At the B2GP-PLYP-D3(BJ)//ωB97X-D3(BJ) level, F atom loss from gaseous GeH2F to form GeH2 (remark: not checked against measurements) shows a bond dissociation energy D_0 of 4.24 eV.

At the B2GP-PLYP-D3(BJ)//ωB97X-D3(BJ) level, F atom loss from gaseous SF5Br to form SF4Br (remark: not checked against measurements; a species has a lower, rearranged form) shows a bond dissociation energy D_0 of 4.16 eV.

According to B2GP-PLYP-D3(BJ)//ωB97X-D3(BJ), the gas-phase dissociation RhMe(CO)2 → Rh(CO)2 + CH3 (remark: not checked against measurements) has a bond dissociation energy D_0 of 2.28 eV.

At the PBE0-D3(BJ)//ωB97X-D3(BJ) level, F atom loss from gaseous HfF(OH)3 to form Hf(OH)3 (remark: not checked against measurements) shows a bond dissociation energy D_0 of 6.76 eV.

According to CCSD(T)//ωB97X-D3(BJ), the removal of SiH3 from gaseous Hf(SiH3)4 to leave Hf(SiH3)3 (remark: not checked against measurements) has a bond dissociation energy D_0 of 2.62 eV.

At the r2SCAN-D4//ωB97X-D3(BJ) level, the removal of CF3 from gaseous Si(CF3)Cl to leave SiCl (remark: not checked against measurements) shows a bond dissociation energy D_0 of 2.68 eV.

At the CCSD(T)//ωB97X-D3(BJ) level, the gas-phase dissociation SeCl3 → SeCl2 + Cl (remark: not checked against measurements) shows a bond dissociation energy D_0 of 0.95 eV.

According to CCSD(T)//ωB97X-D3(BJ), the gas-phase dissociation SiCl2(NCMe) → SiCl2 + MeCN (NCMe: acetonitrile) (remark: not checked against measurements) has a bond dissociation energy D_0 of 0.39 eV.

According to B2GP-PLYP-D3(BJ)//ωB97X-D3(BJ), the gas-phase dissociation TiCl3(NHtBu) → TiCl2(NHtBu) + Cl (remark: not checked against measurements) has a bond dissociation energy D_0 of 4.29 eV.

At the ωB97M-V//ωB97X-D3(BJ) level, the gas-phase dissociation NMe2Pr → CH3NCH2CH2CH3 + CH3 (parent molecule: N,N-dimethylpropylamine) (remark: not checked against measurements) shows a bond dissociation energy D_0 of 3.25 eV.

According to B2GP-PLYP-D3(BJ)//ωB97X-D3(BJ), the gas-phase dissociation TiCp → Ti + Cp (remark: not checked against measurements; a ground state's spin is unsure) has a bond dissociation energy D_0 of 3.50 eV.

At the ωB97M-V//ωB97X-D3(BJ) level, LiCl → Li + Cl (gas phase) (remark: not checked against measurements) shows a bond dissociation energy D_0 of 4.83 eV.

According to ωB97M-V//ωB97X-D3(BJ), F atom loss from gaseous SiF(NH2) to form Si(NH2) (remark: not checked against measurements) has a bond dissociation energy D_0 of 6.39 eV.

According to ωB97M-V//ωB97X-D3(BJ), the gas-phase dissociation CH2=C=O → CO + CH2 (parent molecule: ketene) (remark: not checked against measurements) has a bond dissociation energy D_0 of 3.41 eV.

According to r2SCAN-D4//ωB97X-D3(BJ), the gas-phase dissociation Ru(EtCp)Me(CO) → Ru(EtCp)(CO) + CH3 (remark: not checked against measurements) has a bond dissociation energy D_0 of 2.39 eV.

At the B2GP-PLYP-D3(BJ)//ωB97X-D3(BJ) level, the removal of CF3CO from gaseous (CF3CO)2O to leave CF3CO2 (parent molecule: trifluoroacetic anhydride) (remark: not checked against measurements) shows a bond dissociation energy D_0 of 3.76 eV.